Computed values

We ran r²SCAN+U fit to orders, Monte Carlo on CuPtO2 (space group #53) (transition: Néel) and found that its T_N from exchange constants fitted to spin-configuration energies is 62 K.